PET-MAD-S 1.6 (machine-learned potential) predicts that TaW3Cu2 in Cmmm (-3% uniaxial strain along [010]) has a volume of 14.7 Å³ per atom.